At the DFT (r2SCAN) level, orthorhombic Sr-Pt-Cu-Ga compound Sr<sub>2</sub>PtCuGa<sub>4</sub> in Amm2, No. 38 shows a unscreened plasma energy of free electrons of 4.39 eV, a least unscreened plasma energy over polarisations of 3.61 eV, a lowest plasmon of 12.53 eV, a plasmonic quality −ε1/ε2 at 633 nm of 0.53, a sunlight absorbed by an opaque piece of 39 % and a daylight through a 10 nm film of 39 %. At the r²SCAN+rVV10 shifted to the HSE06 gap level, triclinic thallium silver tin bromide (TlAg<sub>2</sub>SnBr<sub>8</sub>) in P-1, No. 2 shows a refractive index at 589 nm (nearly perpendicular to the ac plane) of 1.06, a refractive index at 589 nm (at 6° from a) of 2.26 and a refractive index at 589 nm (at 6° from c) of 2.41.